DFT results

| formula | symmetry | functional | result |
|---|---|---|---|
| Sr2Ga3Ge4 | Cmce | DFT-r2SCAN | L* 84; CIE a* 1; CIELAB b* 3; colour coordinate C* (CIELAB) 3 |
| Y2CoNiSi4 | Amm2 | DFT-r2SCAN | dip position in the reflection spectrum 690 nm; R at the reflectance dip 43 % |
| Cs3Mg2Br5Cl2 | I4/mmm | r2SCAN+rVV10 shifted to the HSE06 gap | ordinary-ray index of refraction at a wavelength of 589 nm 1.78; n (E ∥ c, λ = 589 nm) 1.77 |
| Sc3Co2Ge3 | Cmcm | DFT-r2SCAN | plasma frequency ωp 1.87 eV; RMS Fermi velocity 2.49 ×10⁵ m/s; resistivity–mean free path product (ρλ) 36.4 ×10⁻¹⁶ Ω m²; smallest principal plasma frequency 1.03 eV; highest plasma frequency ωp in any direction 2.84 eV; ρλ product along the best axis 16.5 ×10⁻¹⁶ Ω m² |